r²SCAN predicts that the neutral point defect V_{N} in Tm3HfN4 in Cmmm, #65 (N-rich) has a ΔE_f of 4.67 eV.

r²SCAN gives the (11-20) face of YCuTe2 in P3m1, #156 a surface energy per unit area of 0.53 J m⁻².